We ran LAK on r²SCAN geometries on an O atom (bonded to 2 Ga and 1 Zn; 2.94 Å from the defect) at interstitial H (charge +1; as a hydroxyl; nearest metals Ga at 2.3 Å, Zn at 2.4 Å, Zn at 2.5 Å, Ga at 2.6 Å and Zn at 3.2 Å) in amorphous InGaZnO4 cooled from the melt at 3 K/ps (remark: such values missed their lab check; a learned potential made the glass) and found that its nuclear quadrupole coupling constant C_Q of ¹⁷O is 4.37 MHz.